| Formula | Symmetry | Theory | Remark | ΔEf [eV/atom] |
|---|---|---|---|---|
| HfAg2Au | No. 139 | DFT-r2SCAN | - | -0.12 |
| AgCuHgSnS4 | No. 82 | MACE-MPA-0 (machine-learned potential) | - | -0.27 |
| CoPdAs | F-43m | RPA@r2SCAN | - | -0.12 |
| BaAgSn | No. 187 | SevenNet-0 (machine-learned potential) | doubtful: it relaxed to a cell whose proportions differ from the given one's by over 8% | -0.56 |